formula; space group; case; theory; theoretical E_g [eV]
Pt3SeS3Te2; P3m1; -; HSE06+D3(BJ); 0.00
CsBiSSe; R3m, no. 160; (0001) plane strained biaxially by -1.6%; r²SCAN+SOC; 1.06
Ir2Pt; P-3m1, no. 164; -; HSEsol; 0.00
CuPN2; I-42d; +1.2% biaxial strain in the (001) plane; r²SCAN; 2.14
ordered TlOCl0.5Br0.5; Pmm2, no. 25; -; GW (G0W0 from HSE06); 2.06
Hg2Cd3S3Se2; R3m; -; TPSS; 0.18
CsNa2As; R-3m, no. 166; -; HSE06; 0.64
Sb2NaTe4; P3m1, no. 156; -; r²SCAN; 0.00